Calculations on rhombohedral POF<sub>3</sub> in R3m with HSE06+D3 yield a magnetic moment of 0.00 μB/atom.
Calculations on trigonal ordered TaW<sub>0.5</sub>Mo<sub>1.5</sub> in P-3m1 with DFT-r2SCAN yield a magnetic moment of 0.00 μB/atom.
Calculations on Sc2ZrN2 in P-3m1 with r2SCAN+D4 yield a magnetic moment of 0.00 μB/atom.
Calculations on hexagonal ThLa<sub>3</sub>Si<sub>8</sub> in P6/mmm with DFT-r2SCAN yield a magnetic moment of 0.00 μB/atom.
Calculations on monoclinic SnHf<sub>4</sub>Pt<sub>5</sub>S<sub>20</sub> in C2/m with r2SCAN+rVV10 yield a magnetic moment of 0.00 μB/atom.
Calculations on pyrochlore Hf<sub>2</sub>La<sub>2</sub>O<sub>7</sub> in Fd-3m with DFT-HSE06 yield a magnetic moment of 0.00 μB/atom.
Calculations on rhombohedral SnMgScLi<sub>2</sub>Sb in R3m with DFT-HSE06 yield a magnetic moment of 0.00 μB/atom.
With DFT-r2SCAN, we obtain for tetragonal MnSiN<sub>2</sub> in P4<sub>1</sub>2<sub>1</sub>2 a magnetic moment of 0.00 μB/atom.
With r2SCAN+rVV10, we obtain for Li2GeSe2 in P21/m a magnetic moment of 0.00 μB/atom.
With DFT-r2SCAN, we obtain for NiGe2O6 in P42/mnm a magnetic moment of 0.00 μB/atom.
Calculations on orthorhombic AlPd<sub>2</sub>Sr<sub>2</sub> in Immm with DFT-r2SCAN yield a magnetic moment of 0.00 μB/atom.
With r2SCAN+rVV10, we obtain for orthorhombic TaAg<sub>3</sub>Se<sub>2</sub>S<sub>2</sub> in Pmn2<sub>1</sub> a magnetic moment of 0.00 μB/atom.